Simulation summary

PET-OMat-S (machine-learned potential) predicts that monoclinic Li2SrI4 [C2/m] (remark: without LO-TO splitting) has a highest zone-center phonon of 293 cm-1.